SrZn2AlSn [I4mm]; r2SCAN; states at the Fermi level 0.24 per eV per atom
BaNi2Ge2 [Pnma, No. 62]; r2SCAN; states at the Fermi level 0.34 per eV per atom
SrMg5In6 [Cmmm, No. 65]; r2SCAN; states at the Fermi level 0.42 per eV per atom
Y4ZnTe [Pnma, No. 62]; r2SCAN; states at the Fermi level 0.78 per eV per atom
BaCuCrTe3 [Cmcm, No. 63]; r2SCAN+rVV10; states at the Fermi level 0.18 per eV per atom
TbZrSb [I4/mmm, No. 139]; r2SCAN+rVV10; states at the Fermi level 0.94 per eV per atom
CoNi5Ga2 [Pbam, No. 55]; r2SCAN; states at the Fermi level 0.56 per eV per atom
RbOsIrP2 [I-4m2, No. 119]; r2SCAN; states at the Fermi level 0.24 per eV per atom
CuSb2 [P-3m1, No. 164]; r2SCAN+rVV10; states at the Fermi level 0.43 per eV per atom
MgPd2Al5 [Immm, No. 71]; r2SCAN; states at the Fermi level 0.36 per eV per atom
MoCoGe [Pnma, No. 62]; r2SCAN; states at the Fermi level 0.47 per eV per atom
Mg2Pd6H [Fm-3m, No. 225]; r2SCAN; states at the Fermi level 0.71 per eV per atom
AgGaSn [P4/nmm, No. 129]; r2SCAN; states at the Fermi level 0.36 per eV per atom
Ca2Ni4CuGe3 [P-4m2, No. 115]; r2SCAN; states at the Fermi level 0.59 per eV per atom
monoclinic CoGe; r2SCAN; states at the Fermi level 0.48 per eV per atom
Zr2FeIr3Si4 [P-4m2]; r2SCAN; states at the Fermi level 0.44 per eV per atom